Simulation summary

According to HSE06 (relaxed in HSE06), fluorine substituting for oxygen in amorphous InGaZnO4 with a low density of 5.24 g/cm³ (O site with bond lengths of 1.86, 1.90 Å (O–Ga) and 2.03, 2.27 Å (O–Zn) before defect formation, εF at the CBM, μ = ½E(F2) and ½E(O2)) (remark: a learned potential made the glass; not checked against measurements; one site in one model; includes a lasting rearrangement of the glass) has a formation energy (charge +1) of -0.21 eV.
According to DD-PBE0 on HSE06 geometries, a N-for-O substitution in bixbyite In2O3 (Ia-3) (charge +2, spin 1/2, about C1 symmetry, nucleus: In with 5 O at 2.09 to 2.19 Å, 3.45 Å from the atom with the most spin) (remark: the isotropic part lacks core polarization) has an isotropic ¹¹⁵In hyperfine coupling a of -15.9 MHz and an axial ¹¹⁵In hyperfine coupling b (A∥ = a + 2b) of 0.97 MHz.
At the RPBE//r2SCAN+rVV10 level, the reaction NH3 → NH2* + H* (dissociative adsorption) on bare rutile TiO2(110) (1.15 nm² cell) (remark: not checked against measurements; sensitive to the slab's thickness) shows an adsorption energy before reaction (negative if bound) of -0.69 eV and a reaction energy (from the separated reactants to the product) of 0.06 eV.
At the rev-vdW-DF2 level, an ordered monolayer of the sulfonic acid C4H10O3S (R-SO3H → RSO3* + H*, R = butyl, H* on a surface anion) on adsorbate-free GaN(10-10) (packing density 3.04 molecules/nm², 1 per supercell) (remark: this kind of calculation missed its lab check) shows a monolayer thickness (from the uncoated surface's top atom to the molecules', not counting H) of 5.4 Å.
According to B3LYP-D4/C-PCM, the second transition state in the aqueous cleavage of the Si-O bond of Si(OSiH3)2(O⁻)-OSiH3 (a cluster model of SiO2 in an alkali) by HF (3 further explicit waters, etchant at 1 mol/L, associative path; at this point: Si-O breaks) has a Si-O distance (bond to the leaving group) of 2.441 Å and a magnitude of the imaginary frequency of 135 cm-1.
According to HSE06 on r2SCAN geometries, an O atom (bonded to 4 In; 3.77 Å from the defect) at interstitial H (charge +1; as a hydroxyl; nearest metals Ga at 2.4 Å, Zn at 2.4 Å, Zn at 2.7 Å, In at 3.0 Å and In at 3.2 Å) in amorphous In-Ga-Zn-O (In:Ga:Zn = 3:1:1) (remark: such values missed their lab check; a learned potential made the glass) has a quadrupole coupling C_Q of ¹⁷O of 1.27 MHz.
According to HSE06 hybrid DFT, a Sr-for-Hf substitution adjacent to a Cu interstitial defect in monoclinic HfO2 (P2_1/c) (charge +2, spin 1/2, about C1 symmetry, nucleus: Cu with 4 O at 1.81 to 1.83 Å and 2 Hf at 2.58 to 2.59 Å, part of the defect, 3.7 Å from the atom with the most spin) has a net spin on the atom (in its Voronoi cell) of 0.000 electrons.
According to B3LYP-D4/C-PCM, the second intermediate in the aqueous cleavage of the Si-O bond of Si(OSiH3)(OH)F-OSiH3 (a cluster model of SiO2) by HF with H3PO4 (3 further explicit waters, etchant at 1 mol/L, its parts already together, associative path; at this point: adduct) has a Si-O distance (bond to the leaving group) of 1.889 Å.
According to LAK with a full core hole on r2SCAN geometries, an O atom (neighbours Ga at 1.86 Å (which has 4 O), Ga at 1.88 Å (4 O), Ga at 1.89 Å (5 O)) in amorphous In-Ga-Zn-O (In:Ga:Zn = 1:4:1) (quenched sample no. 4, free of defects, convolved with a 1 eV broadening function, energies calibrated on the observed peak of ZnO) (remark: not checked against measurements; a learned potential made the glass) has a peak cross-section of the O K-edge absorption (1st of 2 peaks) of 1.03 Mb and a peak cross-section of the O K-edge absorption (2nd of 2 peaks) of 0.95 Mb.
According to r2SCAN ΔSCF on r2SCAN+rVV10 geometries, a C atom (in a molecule with no bond to the surface; bonded to 3 H and Si; one of 2 alike) of intact adsorbed SiMe2(NMe2)2 on Ru(0001) with 1 ML of H in fcc sites (areal coverage of 0.99 per square nanometer) (remark: not checked against measurements; at best metastable, as a reacted form is lower) has an initial-state part of the C 1s shift (relative to C bonded to 3 H and Si in gaseous SiMe2(NMe2)2, after adding the adsorbate-free surface's work function) of 0.92 eV.
At the HSE06 on r2SCAN geometries level, one excess W atom in amorphous carbon hydrogenated to 36 at.% H (defect charge 0, ensemble average over cells) (remark: not checked against measurements; the glass is a bond-switching model; an electronic state is unsure; a lower path may be missing; the glass settles at the lowest site, which raises the barrier) shows a barrier to migrate 10 Å from its lowest site of 4.82 eV.
At the HSE06 hybrid DFT level, a C-for-O substitution adjacent to a Hf-for-Si substitution in α-quartz SiO2 (ground-state configuration in each charge state) (remark: the pair may not be bound; the supercell may bias an open shell's anisotropy; not checked against measurements) shows a lowest principal value of the elastic dipole (positive if it expands the crystal) (charge 0) of -0.2 eV, a middle principal value of the elastic dipole (positive if it expands the crystal) (charge 0) of 6.0 eV and a highest principal value of the elastic dipole (positive if it expands the crystal) (charge 0) of 13.9 eV.
According to r2SCAN with a full core hole, an O atom (neighbours Ga at 1.88 Å (which has 4 O), Ga at 1.96 Å (5 O), Ga at 2.03 Å (5 O), In at 2.33 Å (6 O)) in non-crystalline In-Ga oxide of metal composition In:Ga = 1:2 (quenched sample no. 3, free of defects, convolved with a 1 eV broadening function, energies calibrated on the observed peak of ZnO) (remark: not checked against measurements; a learned potential made the glass) has a peak cross-section of the O K-edge absorption (1st of 3 peaks) of 1.82 Mb, a peak cross-section of the O K-edge absorption (2nd of 3 peaks) of 0.80 Mb and a peak cross-section of the O K-edge absorption (3rd of 3 peaks) of 0.46 Mb.
At the r2SCAN + a Boltzmann size-effect model level, LiIr3 (Imm2) (orientation-averaged, single crystal, diffuse surface scattering (p = 0)) (remark: not checked against measurements; its bulk resistivity comes from a calculation that missed its lab check) shows a square-wire resistivity at 295 K (5 nm wide) of 33.9 μΩ cm, a square-wire resistivity at 295 K (10 nm wide) of 24.9 μΩ cm, a square-wire resistivity at 295 K (20 nm wide) of 20.4 μΩ cm and a square-wire resistivity at 295 K (50 nm wide) of 17.9 μΩ cm.
At the HSE06 on r2SCAN geometries level, cubic SiC (3C, F-43m) with 6.25% of the silicon atoms replaced by zinc (3.0×10²¹ cm⁻³) (periodically doped with neutral impurities, r2SCAN cell parameters from before doping, excluding SOC) (remark: not checked against measurements; its carriers are neither clearly free nor bound; the valence band edge is ill-defined) shows a theoretical mean energy of the lowest minority-spin impurity band in the gap (above the valence band edge) of 0.43 eV, a theoretical bottom of the lowest minority-spin impurity band in the gap (above the valence band edge) of 0.22 eV, a theoretical top of the lowest minority-spin impurity band in the gap (above the valence band edge) of 1.08 eV, a filling of the lowest minority-spin impurity band in the gap of 80 %, a share on Zn of the lowest minority-spin impurity band in the gap of 18 % and a share on Zn's neighbors of the lowest minority-spin impurity band in the gap of 45 %.
According to r2SCAN meta-GGA, an O atom (bonded to 1 In and 3 Zn; 3.46 Å from the defect) at an O vacancy (charge +2; the missing O was bonded to 4 Zn; nearest metals Zn at 1.5 Å, Zn at 1.9 Å, Zn at 2.8 Å, Zn at 2.9 Å and Zn at 3.0 Å) in non-crystalline In-Zn oxide of metal composition In:Zn = 1:3 (remark: not checked against measurements; a learned potential made the glass; includes a lasting rearrangement of the glass; without the cell's charged background, about 0.2 eV higher per unit of positive charge; with the core hole its sign may differ) has an initial-state O 1s binding-energy shift (relative to its element's mean in the defect-free film) of -0.06 eV and an initial-state O 1s binding-energy shift (relative to the same atom without the defect) of -0.06 eV.
At the HSE06 on r2SCAN geometries level, a Zn atom (bonded to 5 O; 3.57 Å from the defect) at an O vacancy (charge 0; the missing O was bonded to 1 In and 3 Zn; nearest metals Zn at 1.6 Å, Zn at 2.1 Å, Zn at 2.3 Å, In at 2.6 Å and Zn at 3.3 Å) in non-crystalline In-Zn oxide of metal composition In:Zn = 1:5 (remark: such values missed their lab check; a learned potential made the glass) shows a quadrupole coupling C_Q of ⁶⁷Zn of 8.5 MHz.
According to r2SCAN+rVV10, Y-doped AlN in the planar-constrained layered hexagonal phase (16.7% overall cation substitution, dopants only in every other (0001) plane) (relaxed lattice, Al40Y8N48 simulation cell) (remark: not checked against measurements) has an energy relative to the wurtzite phase of 263.2 meV per formula unit.
According to r2SCAN+rVV10, the reaction 1/2 Cl2(g) → Cl(surface) on 4H-SiC(11-20), clean before adsorbing 7.5 Cl nm⁻² (1.07 nm² supercell) (remark: this method missed its lab check on metals) has a mean reaction energy (from zero up to this coverage) of -2.42 eV and a mean reaction energy (from 3.7 per nm² up to this coverage) of -2.39 eV.
At the HSE06-D3//r2SCAN+rVV10 level, acetylacetone (enol) adsorbed on hydroxylated α-Al2O3(0001), with 5.1 terminal OH and 5.1 bridging OH per nm² (adsorbed as the whole molecule, 0.73 per square nanometre) (remark: not checked against measurements; a bond of the surface opens) shows an adsorption energy (negative if bound) of -1.45 eV.
According to HSE06 + transition-state theory with r2SCAN prefactors, an O vacancy holding two H in amorphous Ga2O3 (mean over sites) (remark: a learned potential made the glass; not checked against measurements) has a log10 of the lowest-barrier hop's rate per second (charge 0, from two H on metals to one H on metal and a hydroxyl, at 100 °C) of -3.5, a log10 of the lowest-barrier hop's rate per second (charge 0, from two H on metals to one H on metal and a hydroxyl, at 250 °C) of 1.3 and a log10 of the lowest-barrier hop's rate per second (charge 0, from two H on metals to one H on metal and a hydroxyl, at 400 °C) of 4.0.
At the HSE06 hybrid DFT level, an O vacancy with added H near the interface of monoclinic HfO2(001) on amorphous SiO2 (0.5 Å into the monoclinic HfO2 from interface 2) (remark: one site in one model) shows a net spin moment (charge state -1) of 0.00 μB, a length of the H atom's shortest bond, to Hf (charge state -1) of 1.977 Å and an intrinsic atomic orbital (IAO) charge of the H atom (charge state -1) of -0.32 e.
At the HSE06 hybrid DFT level, Sc on Hf's site next to interstitial H in HfZrO4 (Pc) (polar orthorhombic phase, Hf and Zr in alternate (001) planes, charge +1, spin 1/2, about C1 symmetry, nucleus: Hf with 7 O at 2.02 to 2.26 Å, 2.26 Å from the atom with the most spin) (remark: the isotropic part lacks core polarization) shows a principal ¹⁷⁷Hf hyperfine value (smallest in size) of -13.7 MHz, a principal ¹⁷⁷Hf hyperfine value (middle in size) of -14.8 MHz and a principal ¹⁷⁷Hf hyperfine value (largest in size) of -16.1 MHz.
At the harmonic transition-state theory on RPBE//rev-vdW-DF2 level, the reaction Ti(CH3CH(CH3)O)4* → Ti(CH3CH(CH3)O)3* + CH3CH(CH3)O* on Si-terminated C54-TiSi2(111) precovered with 7.7 CH3 per nm² (supercell area of 1.82 nm²) (remark: the surface itself rearranges; an adsorbed state may be short-lived; the layer rearranges into a higher form than its reference, and a lower one may exist; a lower path, on which other bonds change too, may exist; may be too fast, as any rise to the separated fragments isn't counted; the reactant is unbound in this method, so this means little) shows a log10 of the forward rate constant in s⁻¹ (200 °C) of -44.7, a log10 of the forward rate constant in s⁻¹ (300 °C) of -35.3 and a log10 of the forward rate constant in s⁻¹ (400 °C) of -28.7.
According to r2SCAN meta-GGA, Si-doped GaP (F-43m, 3.9×10²⁰ cm⁻³, 1.56% of Ga sites substituted) (periodic impurity array (q = 0), undoped r2SCAN latt. params., site sym. -43m) (remark: not checked against measurements) has a mean nearest-neighbor distance of Si of 2.287 Å, a displacement of Si from the lattice site of 0.00 Å and a mean nearest-neighbor distance of the replaced atom in the undoped host of 2.361 Å.
At the r2SCAN+rVV10 level, a surface Si atom (bonded to 3 Si, and to O of the adsorbate; 2.4 Å below the adsorbate-free surface's top heavy atom) beside reacted MoO2Cl2 (split into Cl2MoO (on O) and O (on Si)) on Si(111) with a full monolayer of OH in on-top sites (areal coverage of 0.87 per square nanometer) (remark: an idealized termination; other products may be lower) shows a shortest bond length Si-Si of 2.30 Å, a longest bond length Si-Si of 2.37 Å and a bond length Si-O (to the adsorbate) of 1.72 Å.
At the HSE06 hybrid DFT level, a Ni-for-Si substitution in sinoite (Si2N2O) (charge 0, spin 2, about C1 symmetry, nucleus: N with 2 Si at 1.75 to 1.76 Å and 1 Ni at 1.90 Å, 1.9 Å from the atom with the most spin) shows a net p spin on the atom (in its PAW sphere) of 0.564 electrons.
According to r2SCAN meta-GGA, the undoped Σ9 (221)[1-10] symmetric-tilt GB of fcc Cu (uniaxial strain normal to the GB at 0 K (transverse lattice clamped), 80-site supercell, 5.1 Å minimum lateral extent, 12 Å between boundaries, 450 eV cutoff, strain measured from the clean bicrystal) (remark: not fully relaxed) has a radius of the largest void, to the nearest nucleus (at 18% strain) of 2.8 Å and a largest lateral slip between neighbouring atoms (at 18% strain) of 1.9 Å.
At the harmonic transition-state theory on r2SCAN+rVV10//rev-vdW-DF2 level, the reaction (Cp)* → cyclo[CCHCHCHCH]* + H* on Si-terminated MnP-type RhSi(011) (axes b < a < c) precovered with 12.6 Si per nm² (supercell area of 1.58 nm²) (remark: the same calculation in rev-vdW-DF2 missed its lab check on clean surfaces' barriers; the surface itself rearranges; the barrier may be too high, as the path starts above the reactants' lowest state; the search may have missed a lower arrangement of the layer) shows a log10 of the forward rate constant in s⁻¹ (200 °C) of 0.6, a log10 of the forward rate constant in s⁻¹ (300 °C) of 2.9, a log10 of the forward rate constant in s⁻¹ (400 °C) of 4.6 and a log10 of the backward rate constant in s⁻¹ (300 °C, per site at unit coverages) of 0.4.
According to r2SCAN+rVV10, the band of the bend of CH bonded to two C and Rh (the 5th highest in wavenumber of 6 such; 2 modes per cell) at the reacting site after the step RuCp2 → Ru(C5H5)* + C5H5* on clean Rh(111) surface (1.0 nm² surface cell) (remark: not checked against measurements; the product may have lower forms) has an infrared intensity (per cell, field normal to the surface) of 0.1 km/mol.
According to HSE06 hybrid DFT, a C interstitial defect in ferroelectric LiTaO3 (R3c) (remark: a lower state may be missing; a charge may not be stable; this method missed its lab check on levels) has a zero phonon line (hole capture at charge -1) of 4.31 eV, a relaxation energy (hole capture at charge -1) of 1.17 eV, a mean phonon energy (hole capture at charge -1) of 96 meV, a lower bound on the Huang Rhys factor (hole capture at charge -1) of 12.2, a classical barrier to nonradiative capture (hole capture at charge -1) of 2.12 eV and an emission peak if radiative (hole capture at charge -1) of 3.14 eV.
According to DFT (PBEsol), polar o-ZrO2 co-doped on the cation sublattice with Ca (6.25%) and W (6.25%) (0 GPa, one Zr28Ca2W2O64 quasirandom supercell, spatially uniform +P to −P switching, tetragonal pathway) (remark: not checked against measurements) has a switching barrier of 23.6 meV per formula unit, an energy of the reversed state relative to the start, with the dopants left in place of -8.0 meV per formula unit and a spontaneous polarization (half the charge switched along c) of 53.1 μC/cm².